How well do first-principles methods describe γ-Cu3Sn?

Lattice constant a
- calculated, r2SCAN meta-GGA: 6.087 Å
- calculated, DFT (PBEsol): 6.059 Å
- lab: 6.11 Å (γ, cF16)
- lab: 6.117 Å (D0_3)